* Ti$_{2}$FeIr$_{2}$CuAl$_{2}$ (P$\bar{4}$m2, No. 115): r²SCAN DOS at E$_{F}$ with SOC 0.48 per eV per atom, cohesive energy per atom with spin-orbit coupling (SOC) 5.47 eV/atom
* intermetallic SrZr$_{2}$Pt$_{2}$ (I4/mmm, No. 139): r²SCAN CIELAB lightness L* 72, CIELAB a* -4, CIELAB b* 0.00, CIELAB chroma C* 4
* tin molybdenum oxide (Sn$_{2}$MoO$_{6}$) (P321, No. 150): HSE largest magnitude of the magnetisation integrated over one Mo-centred atomic sphere 1.10 μ_B
* HfTiAs (I4/mmm): r²SCAN real part of the relative permittivity at 633 nm -1.1, imaginary part of the dielectric constant at a wavelength of 633 nm 19
* intermetallic Rb$_{4}$KNaBi$_{2}$ (P$\bar{6}$m2, No. 187): r2SCAN+rVV10 shifted to the HSE06 gap n$_{o}$(589 nm) 3.33, n$_{c}$(589 nm) 3.02
* lanthanum cobalt nitride (LaCoN$_{3}$) (P$\bar{1}$, No. 2): r²SCAN K/G 2.85, longitudinal sound velocity v$_{L}$ 4.56 km s⁻¹, transverse wave speed c$_{T}$ 2.23 km s⁻¹, average speed of sound 2.50 km s⁻¹, characteristic Debye temperature Θ 300 K, minimum lattice thermal conductivity κ$_{min}$ 0.81 W/m·K
* RbAmO2 (P63/mmc): r²SCAN mean Bader atomic volume of rubidium 24.2 Å3, mean Bader atomic volume of americium 18.5 Å3, mean Bader atomic volume of oxygen 15.4 Å3
* BaZn(SeO$_{3}$)$_{2}$ (P2$_{1}$/c, No. 14): r²SCAN CBM effective mass 7.10 m_e
* calcium cobalt hafnium oxide (Ca$_{2}$CoHfO$_{6}$) (P2$_{1}$/c, No. 14): r2SCAN+U cobalt 3d occupation number per atom 6.9, band center ε_3d − E$_{VBM}$ of occupied Co states -3.43 eV, hafnium 5d occupation number per atom 1.8, band center ε_5d − E$_{VBM}$ of occupied Hf states -2.98 eV, oxygen 2p occupation number per atom 5.1, band center ε_2p − E$_{VBM}$ of occupied O states -2.00 eV
* TlLu(SeO$_{4}$)$_{2}$ (P$\bar{3}$m1, No. 164): r2SCAN shifted to the HSE06 gap direct absorption edge (α = 1 μm⁻¹) 6.29 eV, calculated offset of the absorption onset above the band gap 0.71 eV, direct absorption edge (α = 10 μm⁻¹) 6.42 eV, α$_{dir}$(589 nm) 0.00 per μm, ideal solar conversion efficiency of a 0.5 micron thick PV cell without phonon-assisted absorption 0.0 %
* barium mercury bromide (BaHgBr$_{6}$) (P2/m, No. 10): r2SCAN+rVV10 Br–Br nearest-neighbor distance 2.43 angstrom, nearest-neighbour bond length d(Hg–Br) 2.58 angstrom, nearest-neighbour bond length d(Ba–Br) 3.27 angstrom
* intermetallic NiCu$_{2}$Ga$_{8}$ (C2/m, No. 12): r²SCAN bandwidth of hyperbolic dispersion 0.00 eV, mean ε2 over 800–2500 nm (interband only, no Drude term) 69
* intermetallic IrZn$_{2}$ (Cmcm, No. 63): r²SCAN ρλ product along the least favorable axis 23.4 ×10⁻¹⁶ Ω m²
* RhPSe (Pbca): r2SCAN + SOC spin splitting of the valence band 0.00 meV, valence-band linear Rashba/Dresselhaus spin-splitting coefficient 0.00 eV Å, spin splitting Δ$_{CB}$ 0.00 meV, linear spin-splitting coefficient of the conduction band 0.00 eV Å
* IrCu4Zn5 (P4/mmm): r²SCAN DOS at E$_{F}$ 0.25 per eV per atom
* Ac2CuP2O (C2/m): r²SCAN V/N 22.1 Å³/atom